DFT results

Compound & Case & Functional & Hirshfeld charge on the central Si atom [e] & Least positive Hirshfeld charge on one Cl atom [e] & Most positive Hirshfeld charge on one Cl atom [e] & Hirshfeld charge on the bis(trimethylsilyl)amido ligand [e] \\
\hline
gaseous SiCl3(hmds) & name: (bis(trimethylsilyl)amino)trichlorosilane & ωB97X-D3(BJ) & 0.39 & -0.10 & -0.08 & -0.11 \\